Calculated properties

Within DFT-r2SCAN, orthorhombic CoCu5 (Cmmm, no. 65) (at p = 5 GPa) is found to have a density of states within about 0.2 eV of the Fermi energy of 0.343 states/eV per atom, a DOS spin polarization near EF of -17.25 % and a maximum site-projected spin moment of 1.817 Bohr magnetons.

rock salt VN (Fm-3m, no. 225) (at p = 12 GPa) was studied in DFT (LDA), where its density of states within about 0.2 eV of the Fermi energy equals 0.735 states/eV per atom and its mean carrier speed at the Fermi energy equals 4.875 10⁵ m/s.

tetragonal CrAg5P (P4/mmm, no. 123) was studied in DFT-PBEsol (remark: not the ground state), where its density of states within about 0.2 eV of the Fermi energy equals 0.406 states/eV per atom, its DOS spin polarization near EF equals 30.21 %, its maximum site-projected spin moment equals 3.813 Bohr magnetons and its mL (most magnetic element) equals -0.025 Bohr magnetons.

Within r²SCAN+D3(BJ), monoclinic TiTe3 (P21/m, no. 11) (ε_[100] = +3%, uniaxial) is found to have a density of states within about 0.2 eV of the Fermi energy of 0.327 states/eV per atom and a tension-positive uniaxial stress of 1.819 GPa.